Simulation summary

Within r2SCAN, the NiIr₂(101) surface (I4/mmm) (10.4 Å thick) is found to have a work function Φ of 4.91 eV.
Pt_Rh (site 3 of 3) in Rh₃La (C2/m) (site fraction 1/27) was studied in HSE12s, where its D(E) averaged from about 0.4 eV below to about 0.4 eV above EF equals 0.640 states/eV per atom.